DFT results

At the r2SCAN+rVV10 level, PdPb₂ (I4/mcm) shows an incompressibility of 80 GPa.
According to DFT-r2SCAN, LaCoNiAs₂ (P4/nmm) has an incompressibility of 130 GPa.
At the DFT-r2SCAN level, Fe₅Si (P3̄m1) shows an incompressibility of 175 GPa.
According to DFT-r2SCAN, La₃Ga₅ZrO₁₄ (P321) has an incompressibility of 134 GPa.